formula	space group	theory	remark	formation energy referenced to the P-62m phases of Ti₆BSi₂ and Ni₆BSi₂ [meV per atom]
TiNi₅BSi₂	Amm2, orthorhombic	DFT (PBEsol)	doubtful: the cell and its end members may not have kept one structure	64.39